First-principles data

wurtzite BeO, Ir_Be defect by HSE -> 0–0 transition energy for hole capture starting from charge state -1 5.56 eV, relaxation energy E_rel (hole capture, initial charge -1) 1.24 eV, average phonon energy for hole capture in charge state -1 90 meV, classical activation energy for non-radiative capture of a hole by the defect with charge -1 3.74 eV, PL peak position for radiative hole capture by the -1 charge state 4.32 eV, 300 K emission peak width (FWHM) for capture of a VBM hole by the -1 charge state 0.81 eV
AlInP2 [P-4m2], Nb_Al defect by DD-RSH-CAM -> E_ZPL (electron capture, initial charge +1) 1.55 eV, Franck-Condon shift dFC for capture of an electron by a center of charge +1 0.16 eV, avg. phonon energy (e⁻ capture at q = +1) 39 meV, lower limit on the Huang–Rhys factor for electron capture by a center of charge +1 4.2, classical energy barrier to non-radiative electron capture by the defect in charge state +1 2.93 eV, vertical emission energy for radiative electron capture by the +1 state 1.38 eV